{"formula": "adsorbed Zn2 cluster on an α-cristobalite SiO2(101) slab with areal densities of 2.4 nm⁻² for OSi(CH3)3 and 2.4 nm⁻² for OH", "case": "energetically best mounded or standing shape", "xc": "r2SCAN+rVV10", "remark": "may include a change of the surface itself; an atom lies within the surface", "d_min(Zn-Zn) in the cluster [Å]": 2.79, "closest contact with a surface H atom [Å]": 2.47, "qB(cluster) [e]": 0.12, "net spin magnetization of the cluster by Hirshfeld partitioning [Bohr magnetons]": 0.0, "adhesion energy relative to the free cluster frozen in its supported geometry (positive = bound) [eV]": 0.40}